Calculated properties

formula, symmetry, case, method, remark, result
(101) surface of α-cristobalite SiO₂ with 4.9 Q³ silanols/nm², -, "band of the rock of CH3 bonded to Si (mixed with the antisymmetric Si-C stretch of CH3 bonded to Si; the 2nd highest in wavenumber of 3 such; 2 modes per cell) at the reacting site before the step O-SiMe3* + AlCl3 → O-AlCl2* + SiMe3Cl (earlier: SiMe3(NMe2) binds at O-H and loses NMe2 as HNMe2), 1.6 nm² cell", rev-vdW-DF2, not checked against measurements, "infrared intensity (per cell, field normal to the surface) 0.5 km/mol"
reaction Hf(HN(CH3)2)(N(CH3)2)2N* → Hf(N(CH3)2)2N* + HN(CH3)2* on Hf/N-terminated HfN(100), -, -, optB88-vdW//rev-vdW-DF2, "the same calculation in rev-vdW-DF2 missed its lab check; no saddle, and the path may rise further", energy of the proposed path's top above the adsorbed reactant 1.02 eV
Si₃H₈* → SiH₃SiHSiH₃* + H* over Ni/Si-terminated NiSi(111) carrying 1.9 dmap/nm², -, "1.54 nm² cell, dmap: 1-dimethylamino-2-propoxide", harmonic transition-state theory on r2SCAN+rVV10//rev-vdW-DF2, the same calculation in rev-vdW-DF2 missed its lab check on clean surfaces' barriers; the layer has a lower arrangement that the search missed; any barrier to entering the layer is left out, "log10 of the reaction probability per collision from the gas (300 °C, if the layer doesn't block it) -2.0"
"HfO₂(1̄11) (monoclinic, clean surface)", -, "one impact of a neutral 25 eV O atom, incident along the normal, aimed at a point 0.1 Å from the highest Hf atom, on a line that passes 1.69 Å from O at the top and 0.10 Å from Hf 0.9 Å below the top, slab at 0 K, at the moment of the greatest force on the projectile", r2SCAN molecular dynamics, "one trajectory, not a mean", "force on the projectile 98.0 eV/Å; distance from the projectile to the nearest Hf atom 1.22 Å; depth of the projectile (below the host's highest atom, negative above it) -0.29 Å; kinetic energy of the projectile 0.64 eV"
Be_Ta in a-Ta₅₀N₃₂O₁₈, -, mean over sites, RPBE on r2SCAN geometries, not checked against measurements; a learned potential made the glass, substitution energy (against bulk Be and bulk Ta) 0.21 eV
hydroxylated α-Al₂O₃(0001) surface with 15.3 bridging OH groups per nm², -, "C atom (in a molecule with no bond to the surface; bonded to H, C and 2 Co) of intact adsorbed dicobalt hexacarbonyl tert-butylacetylene, coverage 0.73 per nm²", r2SCAN+rVV10, -, bond length C-H 1.09 Å; bond length C-C 1.34 Å; bond length C-Co 1.95 Å; height above the adsorbate-free surface's top heavy atom 2.7 Å
W(CH₂)(CH₃)₅* → W(CH₃)₅* + CH₂* on W(110), -, -, RPBE//rev-vdW-DF2, -, activation barrier from the adsorbed reactant 0.10 eV
β-Si₃N₄(0001) slab with 6.0 NH₂ and 6.0 NH surface sites per nm², -, "reaction N-SiH(NMe2)2* + NH2 → N-SiH(NMe2)(NMeCH2)* + NH3 (hydrogen abstraction by a radical; following N-H* + SiH(NMe2)3 → N-SiH(NMe2)2* + HNMe2; the grafted Si is bonded to one NH of the surface), 1.50 nm² cell", rev-vdW-DF2//r2SCAN+rVV10, not checked against measurements; a lower path may exist, "activation barrier (from the adsorbed state) -0.03 eV; transition-state energy (relative to the separated reactants) -0.30 eV; reverse barrier (from the adsorbed products) 0.72 eV; overall barrier (largest rise from any state to a later one, desorption included) 0.18 eV"
hexagonal ZnO, P6₃mc, "wurtzite structure, in uniaxial strain normal to (11-20), lateral lattice held", PBEsol, past the first instability in r2SCAN, true tensile stress (at 21% tensile strain) 26.3 GPa; true tensile stress (at 24% tensile strain) 26.2 GPa; true tensile stress (at 27% tensile strain) 25.4 GPa
the gas-phase dissociative ionization e⁻ + NbBr5 → NbBr4⁺ + Br + 2 e⁻, -, -, CCSD(T)//ωB97X-D3(BJ), not checked against measurements, thermochemical threshold energy at 0 K 9.57 eV
h-BN, P6₃/mmc, "N antisite on the B site (NB), at the measured lattice, charge +1, spin 1/2, about D3h symmetry, nucleus: N with 3 B at 1.42 to 1.46 Å, 2.89 Å from the atom with the most spin, mean of 3 alike", DD-PBE0 on HSE06 geometries, -, isotropic ¹⁴N hyperfine coupling a 1.04 MHz; axial ¹⁴N hyperfine coupling b (A∥ = a + 2b) 1.34 MHz; quadrupole coupling eQVzz/h of ¹⁴N 0.16 MHz; net spin on the atom (in its Voronoi cell) 0.025 electrons
ligand redistribution SiH(OCH₃)₃(g) + AlH₃(g) → SiH₂(OCH₃)₂(g) + AlH₂(CH₃O)(g), -, -, r2SCAN-D4//ωB97X-D3(BJ), not checked against measurements; the saddle lies below the separated products, "activation enthalpy at 298 K (from separated reactants, singlet path) -49.0 kJ/mol"
clean Cu(111) surface, -, "N atom (bonded to 2 C and Zr; N-C 1.45 to 1.46 Å, N-Zr 2.08 Å) of intact adsorbed Zr(NEtMe)4, coverage 0.67 per nm²", r2SCAN ΔSCF on r2SCAN+rVV10 geometries, "not checked against measurements; the hole is probably overscreened in this small cell; a charge-transfer final state, so the main line may lie higher", "core-level N 1s binding-energy shift (relative to N bonded to 2 C and Zr in gaseous Zr(NEtMe)4, after adding the adsorbate-free surface's work function) 0.04 eV; final-state (screening) part of the N 1s shift (relative to N bonded to 2 C and Zr in gaseous Zr(NEtMe)4, after adding the adsorbate-free surface's work function) -1.48 eV"
"thermal ALD of Ir on Ir(111) from Ir(cod)Cp, then H2O2", -, "doses: 10 Pa for 2 s then 100 Pa for 10 s, with 5 s purges, cod: 1,5-cyclooctadiene", a mean-field microkinetic model on r2SCAN+rVV10//rev-vdW-DF2 (worse than guessing on published processes), "this model missed its lab check; the model has no sink for the precursor's carbon, so any that stays limits growth; no growth of Ir, with solid IrO2 favoured; that may be false, as this functional puts deposition too far uphill", net Ir growth per cycle (200 °C) 0.00 atoms/nm²; net Ir growth per cycle (300 °C) 0.0099 atoms/nm²
anatase TiO2 with 4 Zn for Ti and 8 Sb for Ti in 12 formula units, -, "lowest arrangement found, stress-free, space group Cm, the ideal anatase cell's axes a ≤ b, single domain at 0 K and fixed strain", PBEsol, "the same calculation in r2SCAN+rVV10 missed its lab check; the gap is narrow, which makes responses unsure", permittivity between fields of ±1 MV/cm (along b) 12.4; polarization induced by 1 MV/cm (along b) 1.01 μC/cm²; energy density stored at 1 MV/cm (along b) 0.51 J/cm³
encounter complex for gas-phase conversion of InF₃ and GeH₄ into InHF₂ and GeH₃F by ligand exchange, -, singlet, ωB97X-D3(BJ), -, entropy at 298 K and 1 bar relative to the separated reactants -105.9 J/(mol K); In-Ge distance (additional bond between the two reactants) 3.13 Å; In-Ge Mayer bond order (additional bond between the two reactants) 0.18; total Hirshfeld charge on the first reactant's atoms -0.22 e
(110) surface of molybdenum with a 2×1 superstructure of oxygen in threefold hollows at half-monolayer coverage, -, "N atom (in C2H6N; bonded to 2 C, and to 2 Mo of the surface) of reacted Ta(NMe2)5 (split into C8H24N4Ta (on Mo and O) and C2H6N (on Mo)), coverage 0.89 per nm²", PBEsol ΔSCF on r2SCAN+rVV10 geometries, not checked against measurements; other products may be lower, "core-level N 1s binding-energy shift (relative to N bonded to 2 C and Ta in gaseous Ta(NMe2)5, a mean over 5 such atoms, after adding the adsorbate-free surface's work function) 0.68 eV"
Ge vacancy with added H near the interface of pseudomorphic Si0.5Ge0.5 on Si(001), -, 3.5 Å into the Si0.5Ge0.5 from interface 1, HSE06, one site in one model; this method missed its lab check, isotropic Si-29 hyperfine coupling of the atom with the most spin (charge state 0) -348.3 MHz
cubic Y2O3, Ia-3, "F on O's site next to a vacancy of O, charge 0, spin 1/2, about C1 symmetry, nucleus: Y with 6 O at 2.24 to 2.36 Å, 3.76 Å from the atom with the most spin", HSE06, "hardly checked against measurements for such a metal; the orbital term is left out, and may be large; the isotropic part lacks core polarization", isotropic ⁸⁹Y hyperfine coupling a -11.5 MHz; axial ⁸⁹Y hyperfine coupling b (A∥ = a + 2b) -2.03 MHz
Ru(10-10) with 9.8 O per nm² on its terrace, -, "etch step *RuO + *O → RuO2(g) (the Ru is an adatom, and takes O from the terrace), 0.92 nm² cell", r2SCAN+rVV10, not checked against measurements; a structure isn't fully relaxed; its electronic state is in doubt; r2SCAN+rVV10's magnetism here may be an artefact; the open-shell product is less sure, desorption energy of the gaseous product 3.08 eV; desorption energy of the gaseous product (from its lowest adsorbed form found) 4.54 eV
"transfer of one oxygen atom from HCOOH* to the surface, leaving CHOH*, on Rh(111) initially covered with 1.9 EtCp groups/nm²", -, 1.57 nm² cell, harmonic transition-state theory on RPBE//rev-vdW-DF2, -, "log10 of the backward rate constant in s⁻¹ (300 °C, per site at unit coverages) 5.2"
trigonal V₂N, P3̄1m, "Ir diffusing by the vacancy mechanism, on V's site, paired with a vacancy of V", RPBE on r2SCAN geometries, not checked against measurements; activation energies built on it missed their lab check, migration barrier (within the (001) plane) 2.54 eV; upper bound on the migration barrier (in all three dimensions) 3.19 eV; top of the highest hop in which the guest moves (above the lowest guest-vacancy pair) 1.93 eV
CH₃NHCH₂CH₂N(CH₃)CH₃ adsorbed on the (100) facet of NiAl with Al as the terminating layer, -, -, optB88-vdW//rev-vdW-DF2, the same calculation in rev-vdW-DF2 missed its lab check, "adsorption energy (negative if bound) -2.16 eV; formation energy (against CH4(g), NH3(g) and H2(g)) 2.80 eV"
"As dangling bond, one As, one Ga and one In backbond, near the Al₂O₃/In₀.₅Ga₀.₅As(001) interface with As-terminated In₀.₅Ga₀.₅As", -, "1.4 Å into the In0.5Ga0.5As from interface 2, the lower As-terminated (001) face of In0.5Ga0.5As against Al2O3, total charge 0, reaction: As• + HCl → As-Cl + H", HSE06, one path at one site in one model; the dangling bond's spin starts on another atom; not checked against measurements, reaction energy from separated reactants to separated products 1.98 eV
atomic N on the AlN(0001) surface with its top Al atoms 75% OH-capped and 25% H₂O-capped, -, coverage 1.00 per nm², r2SCAN+rVV10, "the slab has an unscreened polarization field; the surface is metastable, as it has a lower form; at best metastable, as a reacted form is lower in r2SCAN+rVV10", net Bader charge on the adsorbate -0.01 e; vacuum level shift on adsorption 0.03 eV; magnitude of the adsorbate's Hirshfeld spin moment 2.93 μB
amorphous ternary oxide containing indium and gallium in a mole ratio of 1 to 1, -, "O atom (bonded to 1 In and 2 Ga; 3.84 Å from the defect) at interstitial H (charge -1; as a hydroxyl; nearest metals Ga at 2.4 Å, In at 2.5 Å, In at 2.6 Å, Ga at 3.1 Å and In at 3.2 Å)", LAK on r2SCAN geometries, "such values missed their lab check; a learned potential made the glass; metals trap two of the electrons, and in HSE06 such forms are almost never as stable as charge +1; includes a lasting rearrangement of the glass", quadrupole coupling C_Q of ¹⁷O 3.59 MHz
"2H-WS₂:Os (P63/mmc, [Os] = 7.7×10²⁰ cm⁻³, 4.17% of W sites)", -, "bulk layered crystal, periodic array of neutral dopants, at the undoped r2SCAN+rVV10 lattice, site symmetry mm2, no spin-orbit coupling", TASK on r2SCAN+rVV10 geometries, not checked against measurements, shift on doping of the lowest level into which the valence band edge splits -0.119 eV; spectral weight of the lowest level into which the valence band edge splits 79 %; shift on doping of the second-lowest level into which the valence band edge splits 0.245 eV; spectral weight of the second-lowest level into which the valence band edge splits 17 %
a-Ga₂O₃, -, "O atom (bonded to 3 Ga; 3.29 Å from the defect) at an O vacancy (charge +2; the missing O was bonded to 3 Ga; nearest metals Ga at 1.7 Å, Ga at 2.1 Å, Ga at 2.8 Å, Ga at 3.1 Å and Ga at 3.6 Å)", LAK on r2SCAN geometries, such values missed their lab check; a learned potential made the glass; includes a lasting rearrangement of the glass, quadrupole coupling C_Q of ¹⁷O 6.03 MHz
Ta(110) clean surface, -, "reaction F* + SiF3* → SiF4 (ligand's removal by a reducing agent's fragment; following SiF4 → SiF3* + F*; the grafted Si is bonded to three Ta of the surface), 1.23 nm² cell", RPBE//r2SCAN+rVV10, not checked against measurements; other bonds change too, "reaction energy (to the separated products) 0.99 eV; reaction energy (to the adsorbed products, before desorption) 0.10 eV; desorption energy of the gaseous product 0.89 eV"
zinc blende Si₀.₅Ge₀.₅, -, "Sn-vacancy pair (SnGe–VSi), an ordered alloy, charge +1, spin 1/2, about Cs symmetry, nucleus: Si with 3 Ge at 2.39 to 2.44 Å and 1 Sn at 2.71 Å, 4.37 Å from the atom with the most spin, mean of 2 alike", r2SCAN on HSE06 geometries, "sensitive to the k-mesh; rough, as it's sensitive to the k-mesh; the isotropic part lacks core polarization", isotropic ²⁹Si hyperfine coupling a -9.11 MHz; axial ²⁹Si hyperfine coupling b (A∥ = a + 2b) -1.93 MHz
amorphous Ga-Zn oxide (Ga:Zn = 1:5), -, "Zn atom (bonded to 4 O; 3.84 Å from the defect) at interstitial H (charge -1; as a hydroxyl; nearest metals Zn at 2.3 Å, Zn at 2.5 Å, Zn at 2.8 Å, Zn at 3.0 Å and Zn at 3.4 Å)", r²SCAN, "such values missed their lab check; a learned potential made the glass; metals trap two of the electrons, and in HSE06 such forms are almost never as stable as charge +1; includes a lasting rearrangement of the glass", quadrupole coupling C_Q of ⁶⁷Zn 20.1 MHz; field-gradient asymmetry η 0.39
cubic ordered In₀.₂₅Al₀.₇₅As, P4̄3m, "Ar interstitial (Arᵢ), an ordered alloy, with the pure elements as reservoirs", HSE06, a lower state may be missing; not checked against measurements, formation energy with Fermi level in mid gap 4.35 eV; most stable charge with Fermi level in mid gap 0.00 e; formation energy with Fermi level at valence band top (charge +2) 3.79 eV; formation energy with Fermi level at valence band top (charge 0) 4.35 eV